DFT results

Calculations on Hf3FeRh2 (P4/mmm) with DFT (r2SCAN) yield an atomic volume of 16.8 Å3/atom. With DFT (r2SCAN), we obtain for Au3Ga2Al (Pmmn) a 3p orbital population per Al atom (occupied states) of 2.1 and an occupied Al 3p band center relative to the Fermi level of -4.75 eV. With DFT (r2SCAN), we obtain for Cr2Rh6Pt (C2/m) a dNN(Cr–Rh) of 2.66 angstrom, a shortest Rh–Rh bond length of 2.66 angstrom and a dNN(Rh–Pt) of 2.69 angstrom. With r2SCAN+rVV10, we obtain for C26H32N2O8 (P-1) a shear elastic modulus of 6.9 GPa, a Young's modulus of 17.6 GPa, a Poisson's ratio σ of 0.27, a density of 1.45 g/cm^3, a K of 12.3 GPa and a universal anisotropy index A^U of 1.8.